Computed values

Compound; Functional; Remark; Result
Ba3V2O8(01-12) (R-3m) on top of PbZrO3(100) (Pbam); r2SCAN+rVV10 with HSE06 band edges; -; "valence offset (film less substrate) -1.35 eV; conduction offset (film less substrate) 0.46 eV"
Te(10-10) (P3_121) covered by ZrO2(110) (Fm-3m); r2SCAN+rVV10; -; "work of separation 0.52 J/m²; shortest distance across 2.38 Å; interface dipole -0.81 eV"
Ti3SiC2/InGaP2(001) metal-semiconductor junction; r²SCAN; -; interface energy -0.92 J/m²
MoSi2 on In2AsP(110); r2SCAN with HSE06 band edges; "this method failed a lab check: a barrier's change between two contacts on one III–V crystal; this method failed a lab check: a barrier's change between two nitrides or other such compounds on Si or Ge"; "electron barrier -0.21 eV; hole barrier 0.96 eV"